DFT results

crystal	space group	theory	density of states N(E) averaged over approximately E_F ± 0.2 eV [states/eV per atom]	avg. Fermi velocity v_F [10⁵ m/s]	Drude plasma energy ħω_p averaged over directions [eV]	ρ × λ (directional average) [10⁻¹⁶ Ω m²]
orthorhombic HfRh	Cmcm	r2SCAN	0.552	4.466	4.311	13.49